| crystal | symmetry | system | functional | remark | result |
|---|---|---|---|---|---|
| bixbyite In$_2$O$_3$ | Ia-3 | N$_\text{O}$, net spin 2 μB at charge +3 and 1 μB at charge +2 | DD-r²SCAN + one-dimensional multiphonon theory with HSE06 coupling | from an extrapolated curve; such values missed their lab check badly, and real capture can be far faster | direct multiphonon electron capture cross-section at 300 K, charge state +3 1.2e-14 cm² |
| zincite (OZn) | - | C$_\text{O}$, net spin 3 μB at charge +1 and 2 μB at charge 0 | HISS + one-dimensional multiphonon theory with HSE06 coupling | one charge is never the lowest (negative U); the carrier changes its orbital on the way; such values missed their lab check badly, and real capture can be far faster | direct nonradiative multiphonon hole capture cross section at T = 300 K, initial charge state 0 4.8e-18 cm² |
| diamond cubic Si | - | (Sb$_\text{Si}$–As$_\text{Si}$) defect complex, net spin 1 μB at charge +1 and 0 μB at charge 0 | DD-r²SCAN + one-dimensional multiphonon theory with HSE06 coupling | it has rearranged away from the named sites; the pair isn't bound at some charges; one vibration describes it poorly; from an extrapolated curve; such values missed their lab check badly, and real capture can be far faster | direct nonradiative multiphonon hole capture cross section at T = 300 K, initial charge state 0 5.5e-15 cm² |
| alpha-quartz O$_2$Si | - | (H$_\text{i}$–F$_\text{O}$) defect complex, net spin 1 μB at charge +1 and 0 μB at charge 0 | DD-r²SCAN + one-dimensional multiphonon theory with HSE06 coupling | one charge is never the lowest (negative U); one vibration describes it poorly; from an extrapolated curve; other routes probably dominate; such values missed their lab check badly, and real capture can be far faster | direct nonradiative multiphonon hole capture cross section at T = 300 K, initial charge state 0 3.1e-16 cm² |
| GaInO$_4$Zn | P2/m | (O$_\text{i}$–O$_\text{i}$) defect complex, with its cations ordered, net spin 1 μB at charge -1 and 0 μB at charge -2 | HSE06 + one-dimensional multiphonon theory | one charge is never the lowest (negative U); the pair isn't bound at some charges; other routes probably dominate; such values missed their lab check badly, and real capture can be far faster | direct multiphonon electron capture cross-section at 300 K, charge state -1 5.3e-19 cm²; direct multiphonon electron capture cross-section at 150 K, charge state -1 2.2e-19 cm²; direct multiphonon electron capture cross-section at 450 K, charge state -1 7.3e-19 cm²; electron capture coefficient C$_n$ at 300 K by direct multiphonon capture, initial charge state -1 1.2e-11 cm³/s; apparent activation energy for thermally activated electron capture, from σ$_n$(T) near 300 K, capture at charge -1 0.02 eV |
| zinc-blende InP | F-43m | Cr on In's site, net spin 2 μB at charge +1 and 3 μB at charge 0 | DD-r²SCAN + one-dimensional multiphonon theory with HSE06 coupling | may be a broken-symmetry spin state; such values missed their lab check badly, and real capture can be far faster | direct nonradiative multiphonon hole capture cross section at T = 300 K, initial charge state 0 1.3e-14 cm² |
| β-Ga2O3 | C2/m | Li on Ga's site next to interstitial H, on the Ga site with 4 O neighbours at a mean 1.84 Å, net spin 1 μB at charge 0 and 0 μB at charge -1 | DD-r²SCAN + one-dimensional multiphonon theory with HSE06 coupling | the host also self-traps holes; from an extrapolated curve; such values missed their lab check badly, and real capture can be far faster | direct nonradiative multiphonon hole capture cross section at T = 300 K, initial charge state -1 3.5e-15 cm² |
| wurtzite GaN | P6$_3$mc | (Li$_\text{Ga}$–Al$_\text{Ga}$) defect complex, net spin 1 μB at charge -1 and 0 μB at charge -2 | HSE06 + one-dimensional multiphonon theory | the carrier changes its orbital on the way; from an extrapolated curve; other routes probably dominate; such values missed their lab check badly, and real capture can be far faster | direct nonradiative multiphonon hole capture cross section at T = 300 K, initial charge state -2 1.6e-16 cm²; direct nonradiative multiphonon hole capture cross section at T = 150 K, initial charge state -2 2.1e-16 cm²; direct nonradiative multiphonon hole capture cross section at T = 450 K, initial charge state -2 1.7e-16 cm²; hole trapping coefficient at 300 K via direct multiphonon emission, trap charge state -2 prior to capture 1.6e-09 cm³/s; apparent activation energy E$_σ$ for hole capture at charge -2, from the cross-section near 300 K 0.00 eV |
| 4H-CSi | - | (Sc$_\text{Si}$–O$_\text{C}$) defect complex, on the hexagonal site of C and the quasi-cubic site of Si, net spin 0 μB at charge +1 and 1 μB at charge 0 | HISS + one-dimensional multiphonon theory with HSE06 coupling | the carrier changes its orbital on the way; from an extrapolated curve; near or past the s-wave limit, so it only shows fast capture; such values missed their lab check badly, and real capture can be far faster | direct multiphonon electron capture cross-section at 300 K, charge state +1 8.9e-14 cm² |
| ordered Hf$_{0.5}$Zr$_{0.5}$O$_2$ | Pc | (v$_\text{Zr}$–v$_\text{O}$) defect complex, on the O site with 1 Hf + 2 Zr neighbours at a mean 2.11 Å, net spin 0 μB at charge -2 and 1 μB at charge -3 | HSE06 + one-dimensional multiphonon theory | such values missed their lab check badly, and real capture can be far faster | direct multiphonon electron capture cross-section at 300 K, charge state -2 3.8e-19 cm²; direct multiphonon electron capture cross-section at 150 K, charge state -2 1.8e-20 cm²; direct multiphonon electron capture cross-section at 450 K, charge state -2 1.6e-18 cm²; electron capture coefficient C$_n$ at 300 K by direct multiphonon capture, initial charge state -2 3.3e-12 cm³/s; apparent activation energy for thermally activated electron capture, from σ$_n$(T) near 300 K, capture at charge -2 0.10 eV |
| zinc-blende GaP | - | Cl$_\text{P}$, net spin 0 μB at charge +2 and 1 μB at charge +1 | HSE06 + one-dimensional multiphonon theory | one charge is never the lowest (negative U); other routes probably dominate; such values missed their lab check badly, and real capture can be far faster | direct multiphonon electron capture cross-section at 300 K, charge state +2 1e-22 cm²; direct multiphonon electron capture cross-section at 150 K, charge state +2 1.9e-23 cm²; direct multiphonon electron capture cross-section at 450 K, charge state +2 7e-22 cm²; electron capture coefficient C$_n$ at 300 K by direct multiphonon capture, initial charge state +2 1.9e-15 cm³/s; apparent activation energy for thermally activated electron capture, from σ$_n$(T) near 300 K, capture at charge +2 0.10 eV |
| rutile O$_2$Sn | - | Bi$_\text{Sn}$, net spin 1 μB at charge 0 and 0 μB at charge -1 | r²SCAN + one-dimensional multiphonon theory with HSE06 coupling | other routes probably dominate; such values missed their lab check badly, and real capture can be far faster | direct nonradiative multiphonon hole capture cross section at T = 300 K, initial charge state -1 1.8e-19 cm² |
| C | Fd-3m | (v$_\text{C}$–O$_\text{C}$) defect complex, net spin 3 μB at charge -1 and 2 μB at charge -2 | DD-r²SCAN + one-dimensional multiphonon theory with HSE06 coupling | the spin is unsure; a lower electronic state was found; from an extrapolated curve; such values missed their lab check badly, and real capture can be far faster | direct multiphonon electron capture cross-section at 300 K, charge state -1 6.8e-19 cm² |
| rutile GeO$_2$ | - | Ru$_\text{Ge}$, net spin 3 μB at charge +1 and 2 μB at charge 0 | r²SCAN + one-dimensional multiphonon theory with HSE06 coupling | other routes probably dominate; such values missed their lab check badly, and real capture can be far faster | direct multiphonon electron capture cross-section at 300 K, charge state +1 4.6e-22 cm²; direct nonradiative multiphonon hole capture cross section at T = 300 K, initial charge state 0 5.2e-23 cm² |
| beta-N$_4$Si$_3$ | - | (H$_\text{i}$–v$_\text{N}$) defect complex, on the N site with 3 Si neighbours at a mean 1.74 Å, net spin 0 μB at charge -2 and 1 μB at charge -3 | DD-r²SCAN + one-dimensional multiphonon theory with HSE06 coupling | the repulsion is overstated; such values missed their lab check badly, and real capture can be far faster | direct multiphonon electron capture cross-section at 300 K, charge state -2 8.6e-21 cm² |
| rhombohedral LaAlO3 | R-3c | vacancy of La, net spin 2 μB at charge -1 and 1 μB at charge -2 | HISS + one-dimensional multiphonon theory with HSE06 coupling | from an extrapolated curve; near or past the s-wave limit, so it only shows fast capture; such values missed their lab check badly, and real capture can be far faster | direct nonradiative multiphonon hole capture cross section at T = 300 K, initial charge state -2 1.3e-13 cm² |